When thermal ALD of ScSi on Sc/Si-terminated ScSi(010) (axes c < a < b) from Sc(N(CH3)2)3, then SiCl4, then H2 (doses: 10 Pa for 2 s then 100 Pa for 10 s then 100 Pa for 10 s, with 5 s purges) is calculated with a mean-field microkinetic model on rev-vdW-DF2 (worse than guessing on published processes) (remark: this model missed its lab check; the model has no silicide that is richer in Si; growth from the precursor alone may be false; the model has no sink for the precursor's carbon, so any that stays limits growth; some by-products' volatility is assumed; saturation is unsure, as dense layers rebuild the surface; by-products leave only because the model's crowding weakens their binding; self-limited growth, off the film's composition, with solid ScN favoured), the net number of Sc atoms deposited per unit area per cycle at 400 °C is 0.31 atoms/nm².